Simulation summary

At the DFT (PBEsol) level, La₃ScSn₁₂ (P4/mmm) shows a DOS within ~0.4 eV of EF of 0.566 states/eV per atom.
According to TM, Ba3SrLa2O6 (C2) has a DOS within ~0.4 eV of EF of 0.271 states/eV per atom.
At the PBEsol+SOC level, Gd replacing Bi (Gd_Bi) in Bi₂O₂Se (I4/mmm) (substituted fraction x = 1/10) shows a total spin magnetic moment of the cell of 6.953 μ_B, a largest on-site spin moment of 6.733 μ_B and a maximum absolute site-resolved orbital moment m_orb of 0.025 μ_B.
At the HSE06 hybrid DFT level, Cd substituting for Mg (12-fold site) in BaMg6Al2 (P4/mmm) (1 in 48) shows a ΔE_sub of -0.38 eV.
At the HSE06 hybrid DFT level, a neutral O vacancy in Sr5Cu2O8 (I4/mmm) (45-atom cell) (remark: doubtful) shows a calculated largest spacing between adjacent energy levels near the Fermi level of 1.031 eV.
According to HSE06 hybrid DFT, MgNi2Cu3 (R-3m) (remark: doubtful: it includes the strain energy of another functional's geometry) has a formation energy from the elements of 0.04 eV/atom.
According to r2SCAN+D4, Sb replacing Te (Sb_Te) in Mg₂SiTe₄ (I-42m) (substituted fraction x = 1/20) has a total spin magnetic moment of the cell of 1 μ_B and a largest on-site spin moment of 0.237 μ_B.
At the DFT-LDA level, Pb replacing Al (Pb_Al) in ScInAlN₃ (P2/m) (substituted fraction x = 1/4) (remark: doubtful: it includes the strain energy of another functional's geometry) shows a ΔE_sub of 5.00 eV.
According to DFT (PBEsol), WSTe (F-43m) has a formation energy from the elements of -0.44 eV/atom.
According to DFT (PBEsol), a (10-10)-oriented surface of Mg₃La₃Pd₂In (P-62m) (thickness t = 6.5 Å) has a work function Φ of 2.78 eV.
According to DFT (PBEsol), FeCo₂Pd₃ (Cm) has a lattice constant a of 4.623 Å, a unit cell dimension b of 2.660 Å, a unit cell dimension c of 12.61 Å, a calculated density of 10.56 g cm⁻³, a ⟨dNN⟩ of 2.492 Å and a mean separation ⟨d⟩ between palladium and its 12 closest neighbors of 2.668 Å.
At the r2SCAN meta-GGA level, the (110) surface of Y2AuP2O (C2/m) (11.5 Å film) shows a surface energy of 1.24 J/m2.